First-principles data

* baddeleyite-type HfO2, Co dopant on a Hf site (Co_{Hf}), charge +2, spin 3/2, about C1 symmetry, nucleus: O with 3 Hf at 2.06 to 2.12 Å, 5.2 Å from the atom with the most spin: r2SCAN on HSE06 geometries (remark: a lower, rearranged state exists; the ground state is unsure) quadrupole coupling eQVzz/h of ¹⁷O -0.98 MHz, net spin on the atom (in its Voronoi cell) 0.107 electrons
* InGaZnO4 (P2/m), Mn on Ga's site, Ga and Zn ordered in rows, charge +2, spin 1, about Cs symmetry, nucleus: O with 1 Mn at 1.82 Å and 3 In at 2.27 to 2.34 Å, 1.82 Å from the atom with the most spin: r2SCAN on HSE06 geometries quadrupole coupling eQVzz/h of ¹⁷O -4.11 MHz, net spin on the atom (in its Voronoi cell) 0.038 electrons
* diamond cubic Si (Fd-3m, cubic), O–N complex (O_{i}–N_{Si}), charge 0, spin 1/2, about C1 symmetry, nucleus: O with 2 Si at 1.62 to 1.64 Å, part of the defect, 3.65 Å from the atom with the most spin: r2SCAN on HSE06 geometries quadrupole coupling eQVzz/h of ¹⁷O -4.86 MHz, net spin on the atom (in its Voronoi cell) 0.008 electrons
* alpha-quartz SiO2 (P3221), interstitial Fe, charge +2, spin 2, about C1 symmetry, nucleus: O with 2 Si at 1.66 to 1.67 Å and 1 Fe at 2.25 Å, 2.25 Å from the atom with the most spin: PBEsol on HSE06 geometries (remark: the sign means little, as η is near 1) quadrupole coupling eQVzz/h of ¹⁷O -4.24 MHz